1. Cu6InO8 [Fm-3m]: r2SCAN mean on-site interatomic force constant (IFC) for Cu 262 N/m, mean on-site interatomic force constant (IFC) for In 227 N/m, mean on-site interatomic force constant (IFC) for O 205 N/m
2. MoO3 [Pc]: r2SCAN+rVV10 calculated Eg of the non-polar reference phase 1.70 eV
3. SrGa2Te4 [I422]: r2SCAN+rVV10 and r2SCAN (remark: signs depend on the cell's orientation) piezo coefficient d14 -4.4 pC/N
4. SbSeS5 [P1]: r2SCAN+SOC intrinsic carrier concentration ni at T = 900 K 7.8e+15 per cm³
5. A-type Y2O3, 300 K: r2SCAN lattice thermal conductivity along the a axis within a single 100 nm grain 4.7 W m⁻¹ K⁻¹, intragranular κ_lat along the b axis (grain size 100 nm) 4.7 W m⁻¹ K⁻¹, grain-interior phonon thermal conductivity parallel to c at 100 nm grain size 4.3 W m⁻¹ K⁻¹
6. AgC6F5 [Cmcm]: r2SCAN+rVV10 highest phonon frequency ω_max 1647 1/cm, DOS-weighted average phonon frequency ωav 608 1/cm, TD derived from the average phonon frequency 1166 K, width of the widest forbidden frequency range between phonon bands 195 1/cm, zero-point energy correction 113.0 meV per atom, heat capacity per unit mass at constant volume and 298 K 0.640 J g⁻¹ K⁻¹
7. Ca2GaRhO5 [Cmc21]: r2SCAN one-dimensional rms displacement of Ca atoms at 298 K 0.081 Å, one-dimensional rms displacement of Ga atoms at 298 K 0.070 Å, one-dimensional rms displacement of Rh atoms at 298 K 0.057 Å, one-dimensional rms displacement of O atoms at 298 K 0.078 Å
8. La2SiO4(CO3) [P-1], electrons: r2SCAN+SOC (remark: The electrons are so heavy that they may hop rather than move in bands, which the calculation assumes) 900 K Seebeck coefficient when doped to 1e+18 carriers per cubic centimeter -844 μV K⁻¹, 900 K Seebeck coefficient when doped to 1e+19 carriers per cubic centimeter -646 μV K⁻¹, 900 K Seebeck coefficient when doped to 1e+20 carriers per cubic centimeter -447 μV K⁻¹, 900 K Seebeck coefficient when doped to 1e+21 carriers per cubic centimeter -249 μV K⁻¹
9. iridarsenite (IrAs2): r2SCAN wavenumber of the most intense infrared band 219 1/cm, intensity of the strongest IR band 332 km/mol, total infrared intensity 922 km/mol, highest infrared-active longitudinal optical mode frequency 304 1/cm
10. ZnSe2O5 [C2/c]: r2SCAN Frohlich constant for electrons 3.77, polaron binding energy for electrons 188 meV, e⁻ polaron eff. mass 3.8 m0, Fröhlich coupling constant α for holes 4.25, polaron binding energy Ep (holes) 219 meV, polaron-renormalized hole effective mass 5.7 m0
11. AlPSe4 [C2/c]: r2SCAN and r2SCAN+rVV10 low-frequency dielectric constant 6.4
12. MgZr(SO4)3 [R3c], holes: HSE06+SOC (remark: The holes are so heavy that they may hop rather than move in bands, which the calculation assumes) 600 K Seebeck coefficient when doped to 1e+18 carriers per cubic centimeter 790 μV K⁻¹, 600 K Seebeck coefficient when doped to 1e+19 carriers per cubic centimeter 592 μV K⁻¹, 600 K Seebeck coefficient when doped to 1e+20 carriers per cubic centimeter 394 μV K⁻¹, 600 K Seebeck coefficient when doped to 1e+21 carriers per cubic centimeter 204 μV K⁻¹